An O atom (bonded to 1 In, 1 Ga and 1 Zn; 3.84 Å from the defect) at interstitial H (charge +1; as a hydroxyl; nearest metals In at 2.5 Å, In at 2.7 Å, In at 2.7 Å, Zn at 2.7 Å and Ga at 2.7 Å) in amorphous InGaZnO4 quenched at 3 K/ps was studied in LAK on r2SCAN geometries (remark: such values missed their lab check; a learned potential made the glass), where its ¹⁷O quadrupolar coupling constant C_Q equals 4.94 MHz.